Calculated properties

- Hg4S3Te in Amm2: HSE06 mean atomic volume 28.2 A^3/atom
- Lu2Hf2O7 (lutetium hafnate) in C2/m: r2SCAN+D3(BJ)-ATM electron effective mass 0.46 m₀
- ZrScP in P4/nmm: MS-PBEl mean atomic volume 19.2 A^3/atom
- Cd5ZnMgTe7 in Cm: PET-OMat-S (machine-learned potential) mean atomic volume 35.0 A^3/atom
- TeAsBr in P3m1, in the unit cell of TeAsCl: HSE06+D3 average nearest-neighbor distance 2.774 Å, ⟨d_NN⟩ (Br site, 3-fold coordination) 2.856 Å
- InNb2 in I4/mmm: PET-OMat-S (machine-learned potential) mean atomic volume 19.6 A^3/atom
- Au2AgZn in P4/mmm: r2SCAN lattice parameter along the a axis 2.977 Å, c-axis lattice parameter 7.450 Å, calculated density 14.27 g/cc, average nearest-neighbor distance 2.759 Å, shortest Au nearest-neighbour distance 2.704 Å, maximum distance from Au to its first-shell neighbors 2.977 Å
- AuAgPt2 in P2/m, +2% biaxial strain parallel to (001), zero out-of-plane strain: EAM (force field) (remark: without LO-TO splitting) highest-frequency Γ mode without LO–TO splitting 173 cm^-1
- In2TlMo3Hf6 in Cmmm: r2SCAN average nearest-neighbor distance around Tl (CN = 14) 3.225 Å
- monoclinic aluminium niobate, -1% biaxial strain parallel to (001): PET-MAD-S 1.6+D3(BJ) (machine-learned potential) mean atomic volume 11.5 A^3/atom
- Ga2In2Se2STe in Cm: r2SCAN+D3(BJ) calculated density 5.148 g/cc, average nearest-neighbor distance 2.505 Å, lattice parameter along the a axis 16.66 Å, length of lattice vector b 3.929 Å, c-axis lattice parameter 6.834 Å, β angle of the conventional unit cell 98.08 degrees
- Zr2GeAsTe2 in P-4m2: r2SCAN+D3(BJ) lattice parameter along the a axis 3.889 Å, c-axis lattice parameter 8.639 Å, calculated density 7.436 g/cc, average nearest-neighbor distance 2.860 Å